First-principles data

Ba2ScAuO6 (space group #225) by r²SCAN+D3(BJ) => V/N 13.6 Å³ per atom
ScMo2Al4 (space group I4/mmm) by WC => V/N 16.3 Å³ per atom
KAuSi2 (space group #123) by r2SCAN => V/N 41.7 Å³ per atom
BaScSe2 (space group #166) by PET-OMat-S (machine-learned potential) => V/N 27.3 Å³ per atom